First-principles data

crystal, space group, theory, atomic volume [Å3/atom]
La-Au-In-Ga compound LaAuInGa2, "Imm2, orthorhombic", r2SCAN, 22